Ca2P2Se6 [P21/c] | hybrid DFT (HSE06) | computed least direct gap 3.19 eV
orthorhombic SnCs2Te4 [#62] | r²SCAN+rVV10 | shear modulus 10 GPa | Young's modulus 25 GPa
zincblende InSb, Fe(i) | the study of a defect (r²SCAN, against HSE06's band edges) | defect's formation energy in mid-gap, under the growth that favours it 2.17 eV | interstitial's formation energy in mid-gap, from its element 2.17 eV
trigonal La4S2Br3 [#164] | r²SCAN+rVV10 | net moment 0.00 μB/atom
HoCuAl [P-62m], (10-10) surface | DFT (r2SCAN) | work function 3.17 eV
(01-12) rhombohedral WZn8Mg18O27 surface [#166] | DFT (r2SCAN) | surface energy 0.86 J/m2
(112) tetragonal GaZrRh2 surface [#139] | DFT (r2SCAN) | surface energy 1.70 J/m2
rhombohedral Ni6YGe4 [#166] | DFT (r2SCAN) | mean energy of a set of vacancies 0.20 eV